According to DFT (r2SCAN), CdCoF5 (Immm) (no spin) (remark: doubtful: two programs disagree under PBEsol) has a relative energy (reference: run with ferromagnetic initial moments) of 362.9 meV per Co atom.